DFT results

H3PO4-induced Si–O bond scission of the Si(OH)3-OB(OH)3⁻ anion, a cluster model for borosilicate glass, in water, 3 further explicit waters, etchant at 1 mol/L, associative path; LC-ωPBE-D3(BJ)/SMD//B3LYP-D4 (remark: this method missed its lab check); ΔG‡(25 °C, largest rise from reactants or any earlier minimum) 55.5 kJ/mol; lg(k/s⁻¹) per bond from Eyring theory at 25 °C and c(etchant) = 1 mol/L 3.1
H3PO4-facilitated water attack on cluster-modeled SiCN (Si(CH2SiH3)(OH)2-NHSiH3) with Si-N bond rupture in an aqueous medium, 3 further explicit waters, etchant at 1 mol/L, associative path; ωB97M-V/C-PCM//B3LYP-D4 (remark: this method missed its lab check; ωB97M-V's Si-N barriers are far below those from measured etch rates); ΔG‡(25 °C, largest rise from reactants or any earlier minimum) 45.5 kJ/mol; lg(k/s⁻¹) per bond from Eyring theory at 25 °C and c(etchant) = 1 mol/L 4.8
aqueous Si(OH)3-OSi(OH)3 + HF2⁻ reaction (Si–O cleavage, SiO2 cluster model), 1 further explicit water, etchant at 1 mol/L, associative path; ωB97M-V/SMD//B3LYP-D4 (remark: this method missed its lab check; with so few waters the separated reactants lie too high, so the etchant seems too reactive); ΔG‡(25 °C, largest rise from reactants or any earlier minimum) 37.1 kJ/mol; lg(k/s⁻¹) per bond from Eyring theory at 25 °C and c(etchant) = 1 mol/L 6.3; log_10 of the per-bond second-order Eyring rate constant (M⁻¹ s⁻¹) at 25 °C in the dilute limit 7.9
aqueous cleavage of the As-O bond of As(OH)2-OAs(OH)2 (a cluster model of the native oxide of a III-V compound of As) by OH⁻, 3 further explicit waters, etchant at 1 mol/L, associative path; LC-ωPBE-D3(BJ)/SMD//B3LYP-D4 (remark: this method missed its lab check); ΔG‡(25 °C, largest rise from reactants or any earlier minimum) 58.6 kJ/mol; lg(k/s⁻¹) per bond from Eyring theory at 25 °C and c(etchant) = 1 mol/L 2.5
acid hydrolysis of the Si–N bond in the silicon nitride cluster model Si(OH)3-N(SiH3)2 by H3O⁺ in aqueous solution, 3 further explicit waters, etchant at 1 mol/L, associative path; ωB97M-V/C-PCM//B3LYP-D4 (remark: this method missed its lab check; ωB97M-V's Si-N barriers are far below those from measured etch rates); ΔG‡(25 °C, largest rise from reactants or any earlier minimum) 56.0 kJ/mol; lg(k/s⁻¹) per bond from Eyring theory at 25 °C and c(etchant) = 1 mol/L 3.0
the aqueous cleavage of the Si-Si bond of SiH2(OH)-Si(SiH3)(GeH3)2 (a cluster model of SiGe) by HF2⁻, 3 further explicit waters, etchant at 1 mol/L, associative path; LC-ωPBE-D3(BJ)/SMD//B3LYP-D4 (remark: this method missed its lab check); ΔG‡(25 °C, largest rise from reactants or any earlier minimum) 57.7 kJ/mol; lg(k/s⁻¹) per bond from Eyring theory at 25 °C and c(etchant) = 1 mol/L 2.7
the aqueous cleavage of the Si-O bond of Si(OH)3-OGa(OH)2(H2O) (a cluster model of a silicate of Ga) by F⁻, 3 further explicit waters, etchant at 1 mol/L, associative path; LC-ωPBE-D3(BJ)/SMD//B3LYP-D4 (remark: this method missed its lab check; a lower path may exist; the metal has fewer neighbors than in many solids, so may react far more easily than its film; the metal may hold too few waters; forms with a further bridge, which can be much lower, were left out); ΔG‡(25 °C, largest rise from reactants or any earlier minimum) 72.0 kJ/mol; lg(k/s⁻¹) per bond from Eyring theory at 25 °C and c(etchant) = 1 mol/L 0.2
aqueous cleavage of the Si-Si bond of SiH2(OH)-SiH2CH3 (a cluster model of carbon-doped silicon) by water, 3 further explicit waters, in pure water, direct path with no adduct; r2SCAN-D4/SMD//B3LYP-D4 (remark: this method missed its lab check); ΔG‡(25 °C, largest rise from reactants or any earlier minimum) 126.8 kJ/mol; decadic logarithm of the Eyring–Polanyi rate per bond in s⁻¹ at 25 °C in neat water -9.4
aqueous Si(OSiH3)F2-OSiH3 + H2F3⁻ reaction (Si–O cleavage, SiO2 cluster model), 3 further explicit waters, etchant at 1 mol/L, an alternative to the lowest path found, associative path; r2SCAN-D4/SMD//B3LYP-D4 (remark: this method missed its lab check); ΔG‡(25 °C, largest rise from reactants or any earlier minimum) 28.7 kJ/mol
Si–C cleavage reaction of Si(OH)3-CH(SiH3)2 (a cluster modeling SiC or SiCO) with HF in water, 3 further explicit waters, etchant at 1 mol/L, associative path; LC-ωPBE-D3(BJ)/SMD//B3LYP-D4 (remark: this method missed its lab check); ΔG‡(25 °C, largest rise from reactants or any earlier minimum) 147.7 kJ/mol; lg(k/s⁻¹) per bond from Eyring theory at 25 °C and c(etchant) = 1 mol/L -13.1
aqueous-phase In–N bond scission by HF + H3O⁺ in the InN model cluster In(OH)2(H2O)-NHIn(OH)2(H2O), 3 further explicit waters, etchant at 1 mol/L, its parts already together, a path on which the metal first binds the new group; LC-ωPBE-D3(BJ)/SMD//B3LYP-D4 (remark: this method missed its lab check; the metal has fewer neighbors than in many solids, so may react far more easily than its film; the metal may hold too few waters; ωB97M-V's barriers on metals are below measured ones; forms with a further bridge, which can be much lower, were left out); ΔG‡(25 °C, largest rise from reactants or any earlier minimum) 69.7 kJ/mol; log10(k_Eyring/s⁻¹) per bond at 25 °C with 1 mol/L pre-associated etchant 0.6
aqueous-phase Ti–O bond scission via O-attack of NH2OH on the TiO2 model cluster Ti(OH)3-OTi(OH)3, 3 further explicit waters, etchant at 1 mol/L, an alternative to the lowest path found, a path on which the metal first binds the new group; ωB97M-V/C-PCM//B3LYP-D4 (remark: this method missed its lab check; the metal has fewer neighbors than in many solids, so may react far more easily than its film; the metal may hold too few waters; ωB97M-V's barriers on metals are below measured ones; forms with a further bridge, which can be much lower, were left out); ΔG‡(25 °C, largest rise from reactants or any earlier minimum) 48.0 kJ/mol
H3PO4-mediated aqueous Si–N bond hydrolysis in the Si(OSiH3)2(OH)-NHSiH3 cluster model of SiO_xN_y, 3 further explicit waters, etchant at 1 mol/L, associative path; PBE0-D3(BJ)/SMD//B3LYP-D4 (remark: this method missed its lab check; ωB97M-V's Si-N barriers are far below those from measured etch rates); ΔG‡(25 °C, largest rise from reactants or any earlier minimum) 60.9 kJ/mol; lg(k/s⁻¹) per bond from Eyring theory at 25 °C and c(etchant) = 1 mol/L 2.1
cleavage of the Ge–O bond by HCl in water for the GeCl2(OH)-OGeH3 cluster model of GeO2, 3 further explicit waters, etchant at 1 mol/L, its parts already together, associative path; r2SCAN-D4/SMD//B3LYP-D4 (remark: this method missed its lab check); ΔG‡(25 °C, largest rise from reactants or any earlier minimum) 46.7 kJ/mol; log10(k_Eyring/s⁻¹) per bond at 25 °C with 1 mol/L pre-associated etchant 4.6
aqueous Sn(OH)3-OSn(OH)3 + F⁻ reaction (Sn–O cleavage, SnO2 cluster model), 4 further explicit waters, etchant at 1 mol/L, an alternative to the lowest path found, a path on which the metal first binds the new group; PBE0-D3(BJ)/SMD//B3LYP-D4 (remark: this method missed its lab check; the metal has fewer neighbors than in many solids, so may react far more easily than its film; the metal may hold too few waters; ωB97M-V's barriers on metals are below measured ones; forms with a further bridge, which can be much lower, were left out); ΔG‡(25 °C, largest rise from reactants or any earlier minimum) 48.2 kJ/mol
the aqueous cleavage of the Ge-O bond of Ge(OH)3-OSiH3 (a cluster model of SiGe's oxide) by H3PO4, 3 further explicit waters, etchant at 1 mol/L, associative path; PBE0-D3(BJ)/SMD//B3LYP-D4 (remark: this method missed its lab check); ΔG‡(25 °C, largest rise from reactants or any earlier minimum) 35.4 kJ/mol; lg(k/s⁻¹) per bond from Eyring theory at 25 °C and c(etchant) = 1 mol/L 6.6